Relaxed structures from a DFT study of the aqueous cleavage of the Si-O bond of Si(OSiH3)(OH)2-OSiH3 (a cluster model of SiO2) by H3PO4 with H3O⁺; 3 further explicit waters, its parts already together

They can include metastable forms and fragments. Learned potentials proposed many of the starting structures.

An intermediate (20 H, 12 O, 1 P and 3 Si atoms, charge +1, singlet), relaxed in B3LYP-D4 in a continuum of water:
36
pbc="F F F"
O 0.606 -1.288 0.73
Si -0.647 -0.531 -0.054
O -0.464 1.025 -0.579
O -2.056 -1.288 -0.404
Si -3.59 -1.395 0.209
O 0.017 -1.234 -1.648
Si -0.96 -1.88 -2.884
O -1.378 2.544 1.271
P -1.262 1.379 2.304
O -0.006 1.526 3.169
O -2.423 1.495 3.34
O -1.34 0.056 1.552
O 2.954 0.155 0.323
O 1.778 1.836 -1.706
O 2.091 2.173 2.01
O 2.495 -1.265 -2.103
H 0.55 -1.26 1.697
H 0.33 1.29 -1.127
H -4.381 -2.154 -0.785
H -3.58 -2.119 1.501
H -4.173 -0.045 0.39
H -1.533 -3.174 -2.469
H -0.014 -2.074 -4.004
H -2 -0.899 -3.244
H -1.04 2.194 0.38
H 0.911 1.786 2.678
H -3.322 1.332 2.998
H 1.051 -1.251 -1.817
H 3.768 -0.196 0.717
H 2.234 -0.47 0.571
H 2.381 1.395 -1.075
H 2.004 1.457 -2.57
H 2.444 1.469 1.41
H 2.805 2.377 2.635
H 2.901 -0.798 -1.342
H 2.85 -2.169 -2.075
